Computed values

InGaZnO4 in a low-density amorphous state at 5.24 g/cm³, O atom (bonded to 2 In and 1 Ga; 3.35 Å from the defect) at an O vacancy holding one H (charge -1; as H on metal; the missing O was bonded to 1 In, 2 Ga and 1 Zn; nearest metals Zn at 1.6 Å, In at 2.0 Å, Ga at 2.3 Å, In at 3.2 Å and Ga at 3.4 Å)
functional: r2SCAN meta-GGA
remark: not checked against measurements; a learned potential made the glass; it may ionize in a larger cell; metals trap two of the electrons, and in HSE06 such forms are almost never as stable as charge +1; without the cell's charged background, about 0.2 eV higher per unit of positive charge; with the core hole its sign may differ
initial-state O 1s binding energy relative to the average for oxygen in the defect-free film: 0.16 eV
defect-induced initial-state shift in the O 1s binding energy of the same atom: -0.14 eV